First-principles data

HSE gives Cd2HfTiO6 (R3) (remark: doubtful: it includes the strain energy of another functional's geometry) a CdHfO₃–CdTiO₃ mixing energy (R3c endmembers as reference) of 10.50 meV per atom.